DFT-PBEsol gives CuAu-ordered Ga2SbAs (P-4m2) a Voigt–Reuss–Hill shear modulus of 35.20 GPa, an isotropic Young's modulus in the Voigt–Reuss–Hill (VRH) scheme of 88.31 GPa, an enthalpy of mixing ΔH_mix from the F-43m end members GaSb and GaAs of 31.08 meV atom⁻¹, a speed of sound (longitudinal, polycrystalline) of 4.425 km s⁻¹, a S-wave velocity of the polycrystalline material of 2.540 km s⁻¹ and a Debye temperature from elastic wave velocities of 285.1 K.

PET-OMAD-S+D3(BJ) (machine-learned potential) gives Li9BiSb2 (Immm) a Voigt–Reuss–Hill shear modulus of 27.09 GPa, an isotropic Young's modulus in the Voigt–Reuss–Hill (VRH) scheme of 65.37 GPa, a highest Gamma-point phonon wavenumber of the calculated cell of 432.8 cm⁻¹, an enthalpy of mixing ΔH_mix from the Fm-3m end members Li3Sb and Li3Bi of 1.188 meV atom⁻¹, a VRH Poisson's ratio of 0.207 and a speed of sound (longitudinal, polycrystalline) of 4.059 km s⁻¹.

PET-OMAD-S (machine-learned potential) gives Ta4NbWC2N4 (Imm2) a Voigt–Reuss–Hill shear modulus of 172.9 GPa, an isotropic Young's modulus in the Voigt–Reuss–Hill (VRH) scheme of 435.8 GPa, a highest Gamma-point phonon wavenumber of the calculated cell of 756.2 cm⁻¹, an enthalpy of mixing ΔH_mix from the Amm2 end members Ta2NbCN2 and Ta2WCN2 of -5.095 meV atom⁻¹, a VRH Poisson's ratio of 0.260 and a speed of sound (longitudinal, polycrystalline) of 6.363 km s⁻¹.

DFT-PBE gives InGaS3 (R3c) a Voigt–Reuss–Hill shear modulus of 21.68 GPa, an isotropic Young's modulus in the Voigt–Reuss–Hill (VRH) scheme of 59.33 GPa, a second-order elastic constant C11 of 123.2 GPa, a second-order elastic constant C12 of 72.95 GPa, a second-order elastic constant C13 of 43.72 GPa and a second-order elastic constant C33 of 114.9 GPa.